First-principles data

Crystal; Space group; Functional; Formation energy [eV/atom]
Fe2Pd5Pt2; C2/m, #12; r2SCAN meta-GGA; -0.21
AlTiO3F; P4_2/m, #84; r2SCAN meta-GGA; -3.38
Pd2Cu3Hg2; I4mm, #107; r2SCAN meta-GGA; -0.07
Al3BC; R3m, #160; r2SCAN meta-GGA; -0.15
Ir4Si3As2Te3; C2, #5; r2SCAN+rVV10; -0.51
HfZrO4; P-1, #2; r2SCAN meta-GGA; -3.80
Ni(HF2)3; P-1, #2; r2SCAN+U; -1.68
VTcO3; R32, #155; r2SCAN+U; -2.00
Be6W5O20(O2)2; P-4, #81; r2SCAN meta-GGA; -2.18
Hf12O23; P1, #1; r2SCAN meta-GGA; -3.72
Ti4TaN4; I4/m, #87; r2SCAN meta-GGA; -1.70
CaY3MgInSe8; Pmn21; r2SCAN+rVV10; -1.82
TlGe23Si11O68(AsO4); P1, #1; r2SCAN meta-GGA; -2.05
WAs2Te2; P3m1; r2SCAN+rVV10; -0.04
Ta13W6Pb; Cmcm, #63; r2SCAN+rVV10; -0.03
Fe2CoAl8; C2/m, #12; r2SCAN meta-GGA; -0.18